Computed values

## PbSn₅Se₆ (space group C2/m, no. 12)
r2SCAN meta-GGA results
E_form: -0.45 eV/atom

## Y₄ZrN₅ (space group I4/m, no. 87)
DFT (PBEsol) results
C33: 396.0 GPa
C44: 132.3 GPa
ν_VRH: 0.203
longitudinal sound velocity vl (polycrystalline): 7.755 km s⁻¹
speed of sound (shear waves, polycrystal): 4.735 km s⁻¹
elastic Debye temperature θD: 651.2 K

## V₂TiSi₂C₅ (space group P3m1, no. 156), under biaxial strain of -0.5% in the (0001) plane
mBEEF results
theoretical energy band gap: 0.00 eV

## Hf2TiPd2Ni2Sb4 (space group Pm)
r2SCAN meta-GGA results
shortest Sb–neighbor distance in the first coordination shell: 2.527 Å
first-shell Sb bond distance (max.): 3.081 Å

## Mg₄HfSiO₈ (space group P3m1, no. 156)
HSE06 hybrid DFT results
onset of the high-absorption region (α ≥ 10/μm): 7.449 eV
reflectance R at λ = 589 nm: 6.579 %
real refractive index (589 nm): 1.690
extinction coefficient k at 589 nm: 0.000
real refractive index (193 nm): 1.957
extinction coefficient k at 193 nm: 0.043

## MgIn₂Se₂Te₂ (space group C2, no. 5)
DFT (PBEsol) results
E_form: -0.56 eV/atom

## Fe3CoPtNi7 (space group Pmmm)
BLYP results
electronic density of states near the Fermi level (within about 0.4 eV): 0.840 states/eV per atom
spin polarization near the Fermi level: -59.00 %
maximum atom-resolved spin moment: 2.827 μ_B

## C₁₆H₄Cl₄N₄ (space group P-1, no. 2), under biaxial strain of -0.5% in the (001) plane
r2SCAN+D3(BJ) results
remark: doubtful
orientationally averaged effective hole mass (harmonic average): 1.306 m0

## ZrTi2Pt3Si3 (space group P3m1), +1% biaxial strain in the (0001) plane
HLE16 results
orientationally averaged effective hole mass (harmonic average): 0.738 m0

## GeSn₂Zn₃O₆ (space group P4mm, no. 99)
r2SCAN+rVV10 results
ρ_calc: 5.696 g cm⁻³
avg. NN distance rNN: 2.038 Å
a-axis length: 3.813 Å
unit-cell parameter c: 12.08 Å
average distance from the Ge site to its 4 nearest neighbors: 2.111 Å

## Ta₂PtAl₃ (space group R-3m, no. 166)
HSEsol+SOC results
theoretical energy band gap: 0.00 eV

## Cs3KRb2Te6 (space group Imm2)
SevenNet-l3i5 (machine-learned potential) results
remark: doubtful: it relaxed to a cell whose proportions differ from the given one's by over 8%
B0: 7 GPa

## Ba₂SrTi₃O₉ (space group Amm2, no. 38), under biaxial strain of -1.5% in the (010) plane
DFT (PBEsol) results
CBM effective mass: 0.62 m0

## Ti₄TaC₅ (space group I4/m, no. 87), under 15 GPa
TM results
electronic density of states near the Fermi level (within about 0.2 eV): 0.207 states/eV per atom

## LiVTe₂ (space group P-6m2, no. 187)
DFT (PBEsol) results
electronic density of states near the Fermi level (within about 0.4 eV): 0.591 states/eV per atom
total energy with respect to the P63/mmc-ordered phase: 108.7 meV/atom

## Sc₅Ag₄Zn (space group P4/mmm, no. 123), under uniaxial strain of -1.5% in the [110] direction
HSE06 hybrid DFT results
electronic density of states near the Fermi level (within about 0.2 eV): 0.579 states/eV per atom
uniaxial stress (tension positive): -1.333 GPa